Sc<sub>4</sub>In<sub>2</sub>AlN<sub>7</sub> (space group Cm), neutral vacancy on the Sc sublattice (site 4 of 4), 42-site supercell, all Δμ = 0 relative to the elemental phases by PBEsol => defect formation enthalpy ΔH<sub>f</sub> 9.0 eV
La<sub>4</sub>Bi<sub>2</sub>AsTe (space group P2/m) by r2SCAN => lattice parameter a 7.949 Å, unit-cell parameter b 4.592 Å, cell length c 7.981 Å, density 7.106 g/cm^3, average nearest-neighbor distance ⟨d<sub>NN</sub>⟩ 3.203 Å, average bond length from La to its 6 closest atoms 3.252 Å
MgNb<sub>2</sub>Rh<sub>3</sub> (space group P4/mmm) by PET-OMAD-S (machine-learned potential) => C44 81.45 GPa, Poisson's ratio (Hill) 0.334, polycrystalline longitudinal sound velocity 5.159 km/s, transverse acoustic velocity v<sub>T</sub> in polycrystalline form 2.575 km/s, θ<sub>D</sub> from elastic constants 347.2 K
SrCa<sub>5</sub>Zn<sub>4</sub>Ga<sub>2</sub> (space group P3m1) by MACE-MPA-0 (machine-learned potential) => E<sub>f</sub> -0.3 eV per atom
KAsS<sub>3</sub> (space group P1), Se-for-S substitution (2-fold site), 1-in-18 replacement by r2SCAN => calculated widest gap in the density of states around E<sub>F</sub> 2.103 eV, calculated energy gap between occupied and unoccupied states 2.103 eV
Sc<sub>6</sub>BSe<sub>5</sub> (space group C2/m) by HSE06 => DOS near E<sub>F</sub> (about ±0.4 eV) 0.362 states/eV per atom
Sc<sub>2</sub>S<sub>3</sub> (space group Fddd), (010) slab, t<sub>film</sub> = 10.3 Å by r2SCAN => E<sub>surf</sub> 0.6 J m⁻²
Hf2Zn3Ga (space group Pmm2), neutral Zn vacancy (next to 1 Ga and 2 Zn), 36-atom cell, from the pure elements by PET-OMat-S (machine-learned potential) => defect formation enthalpy ΔH<sub>f</sub> 1.5 eV
Mn<sub>3</sub>Ni (space group P6<sub>3</sub>/mmc), (0001) slab, t<sub>film</sub> = 5.9 Å by LDA (remark: doubtful: it includes the strain energy of another functional's geometry) => E<sub>surf</sub> 5.1 J m⁻²
La3YO6 (space group Cm) by HSE06 => calculated electronic band gap 5.4 eV
SrRuPb2O6 (space group P21/c) by HSE06 => DOS near E<sub>F</sub> (about ±0.4 eV) 0.136 states/eV per atom, spin polarization around the Fermi energy 93.83 %, largest atomic spin magnetic moment 1.579 Bohr magnetons
Te<sub>4</sub>AsP<sub>3</sub>S<sub>2</sub> (space group Cm) by HSE06+D3(BJ) => E<sub>f</sub> 0.0 eV per atom
Mg<sub>3</sub>HfAu<sub>4</sub> (space group P4/mmm) by r2SCAN => lattice parameter a 3.244 Å, cell length c 13.67 Å
Ta<sub>2</sub>Si (space group I4/mcm), Ag-for-Ta substitution, 1-in-16 replacement by r2SCAN+rVV10 => substitutional energy 2.4 eV
Ti<sub>2</sub>VAu (space group P4<sub>2</sub>/mmc), Mn-for-Ti substitution, 1-in-16 replacement by HSE06 => spin polarization around the Fermi energy 6.93 %, largest atomic spin magnetic moment 3.762 Bohr magnetons
HfTiSSe3 (space group C2/m), sheet, 1 layer by rVV10 => DOS near E<sub>F</sub> (about ±0.2 eV) 0.158 states/eV per atom
tetragonal Pt<sub>3</sub>Al (space group P4/mbm), Ca-for-Pt substitution (site 3 of 3), 1-in-24 replacement by MS-B86bl (remark: doubtful: it includes the strain energy of another functional's geometry) => substitutional energy 0.5 eV
Hf2NbC3 (space group P-3m1) by PBEsol => DOS near E<sub>F</sub> (about ±0.4 eV) 0.252 states/eV per atom
NaTaN<sub>2</sub> (space group I-42d), (110) slab, t<sub>film</sub> = 7.5 Å by HSE06 => average nearest-neighbor distance ⟨d<sub>NN</sub>⟩ 2.008 Å, slab thickness between the outermost nuclei 6.042 Å, shortest interatomic distance 1.782 Å
Be<sub>3</sub>HgTe<sub>3</sub>S (space group R3m) by PBEsol (remark: doubtful) => static dielectric constant 12
Ta4Nb3C7 (space group R-3m), Ge substituting for C (site 2 of 4), 3.57% Ge by r2SCAN => DOS near E<sub>F</sub> (about ±0.4 eV) 0.318 states/eV per atom
anti-ThCr2Si2-type La<sub>2</sub>BiO<sub>2</sub>, Nb-for-La substitution, 1-in-10 replacement by r2SCAN => substitutional energy 4.2 eV
Ag<sub>2</sub>Zn<sub>2</sub>TeO<sub>6</sub> (space group C2/m), (010) slab, t<sub>film</sub> = 9.2 Å by N12-SX => calculated electronic band gap 2.3 eV
Ni2AlP (space group P21/c), (010) surface, 5.4 Å film by r2SCAN (remark: doubtful) => DOS near E<sub>F</sub> (about ±0.2 eV) 0.433 states/eV per atom